[r2SCAN molecular dynamics] initially bare Ru(0001), then modified (added O: 4.0 per nm²), recoil ejection of Ru from the surface, kick along the outward normal to the Ru atom, which has 9 Ru-Ru and 1 Ru-O bonds to the surface and lies 1.13 Å below the highest atom, 0.76 nm² cell at 0 K, one trajectory after a recoil of 9.804 eV: rise of the Ru (at 127.15 fs) = 3.53 Å, rise of the Ru (at 163.15 fs) = 4.04 Å